ordered GaSb0.5As0.5 in P-4m2, tetragonal, SL with (m, n) = (3, 3) by PET-MAD-S 1.6 (machine-learned potential) -> Debye temperature ΘD from the average sound velocity 287.6 K